First-principles data

A substitutional germanium impurity at the aluminum site next to a missing oxygen atom (GeAl–VO) in corundum (aluminum oxide) (charge -1, atom: Al with 5 O at 1.86 to 2.01 Å, 1.8 Å from the defect) was studied in PBEsol ΔSCF on r2SCAN geometries (remark: such values missed their lab check, which had only other elements), where its Al 2p core-level shift (CLS) referenced to the ideal bulk crystal equals -1.27 eV.